crystal & case & functional & remark & oxygen-17 quadrupolar coupling C_Q [MHz] \\
\hline
low-density a-InGaZnO₄ model with ρ = 5.53 g·cm⁻³ & O atom (bonded to 1 In, 1 Ga and 1 Zn; 3.77 Å from the defect) at interstitial H (charge -1; as a hydroxyl; nearest metals Zn at 2.4 Å, Ga at 2.4 Å, Ga at 2.5 Å, Ga at 2.6 Å and In at 2.7 Å) & LAK on r2SCAN geometries & such values missed their lab check; a learned potential made the glass; metals trap two of the electrons, and in HSE06 such forms are almost never as stable as charge +1; includes a lasting rearrangement of the glass & 4.64 \\